Simulation summary

r²SCAN on HSE06 geometries run on cubic C (space group Fd-3m), C vacancy complexed with a H interstitial defect, charge -1, spin 1, about C3v symmetry, nucleus: C with 1 H at 1.07 Å and 3 C at 1.51 Å, 2.73 Å from the atom with the most spin (remark: in a test radical the isotropic part was over 25% off the all-electron value) finished: ¹³C Fermi contact term a = -9.29 MHz, ¹³C anisotropic hyperfine parameter b (A∥ = a + 2b) = 0.15 MHz
DD-PBE0 on HSE06 geometries run on 4H-SiC, substitutional B on the C site, 4H polytype, charge 0, spin 1/2, on the quasi-cubic site of C, about C1 symmetry, nucleus: C with 4 Si at 1.89 to 1.91 Å, 3.06 Å from the atom with the most spin, mean of 2 alike finished: ¹³C Fermi contact term a = 14.4 MHz, ¹³C anisotropic hyperfine parameter b (A∥ = a + 2b) = 10.7 MHz, spin density integrated over the atom's Voronoi cell = 0.097 electrons